monoclinic Au₄Ag₇Sb [C2/m]; DFT-LDA; density of states within about 0.4 eV of the Fermi level 0.259 states/eV per atom
trigonal CaScCu₂Ge₂ [P3̄m1]; DFT-LDA; density of states within about 0.4 eV of the Fermi level 0.363 states/eV per atom
rhombohedral Ti₃Ni₄ [R3̄], substitutional Rh impurity at the Ni site (Rh_Ni) (14-fold site), 1 out of 16; r²SCAN+rVV10; density of states within about 0.4 eV of the Fermi level 0.740 states/eV per atom
tetragonal Sr₂IrPt₃Ge₄ [P4̄m2], neutral Ge interstitial (Geᵢ), 30-atom supercell; r²SCAN; density of states within about 0.4 eV of the Fermi level 0.399 states/eV per atom
Ti5Sn3 [P63/mcm]; HSE03; density of states within about 0.4 eV of the Fermi level 0.598 states/eV per atom
rhombohedral Y₄Pd₂Ag [R3̄m], substitutional Cd impurity at the Pd site (Cd_Pd), 1 out of 8; r²SCAN+rVV10; density of states within about 0.4 eV of the Fermi level 0.750 states/eV per atom
hexagonal Ti₄ZnN₃ [P6₃/mmc], substitutional C impurity at the N site (C_N) (site 2 of 2), 16.7% C-doped; WC; density of states within about 0.4 eV of the Fermi level 0.508 states/eV per atom
tetragonal Ti₄NiBi₂ [I4/mcm]; GGA-PBEsol; density of states within about 0.4 eV of the Fermi level 1.098 states/eV per atom
tetragonal CaY₂InN [P4/mmm], substitutional Hf impurity at the Ca site (Hf_Ca), 25% Hf-doped; GGA-PBEsol; density of states within about 0.4 eV of the Fermi level 0.328 states/eV per atom
tetragonal chromium monosilicide [P4/nmm], neutral interstitial C (Cᵢ), 32-atom supercell; r²SCAN; density of states within about 0.4 eV of the Fermi level 0.429 states/eV per atom
monoclinic Zr₁₀FeSb₅ [C2]; BEEF-vdW; density of states within about 0.4 eV of the Fermi level 0.876 states/eV per atom; spin polarisation near the Fermi level -0.08 %; largest spin moment on one atom 2.087 μB
tetragonal SrNbIr [P4/nmm], substitutional Hf impurity at the Nb site (Hf_Nb), 1 out of 8; r²SCAN; density of states within about 0.4 eV of the Fermi level 0.780 states/eV per atom
tetragonal MgTiNi [P4/nmm], neutral Mg vacancy (V_Mg), 24-atom supercell; GGA-PBEsol; density of states within about 0.4 eV of the Fermi level 0.815 states/eV per atom
cubic K₂TiRuO₆ [Fm3̄m], neutral Ti vacancy (V_Ti), 40-atom supercell; GGA-PBEsol; density of states within about 0.4 eV of the Fermi level 0.255 states/eV per atom
monoclinic WMo₃C₂ [P2]; r²SCAN+SOC; density of states within about 0.4 eV of the Fermi level 0.526 states/eV per atom
trigonal Ca₂MgCu₂ [P3̄m1], neutral interstitial N (Nᵢ), 30-atom supercell; GGA-PBEsol; density of states within about 0.4 eV of the Fermi level 0.581 states/eV per atom